MoSSe bilayer (SMoSe/SeMoS from the bottom) at the half-way registry between AbA BcB and AbA CaC, under a normal load of 4 GPa, stacking sequence read from the bottom, uppercase = anion by LDA (remark: not checked against measurements) → GSFE (enthalpy) w.r.t. AbA BcB stacking 45.27 meV per unit cell, interlayer distance between facing atomic planes 2.901 Å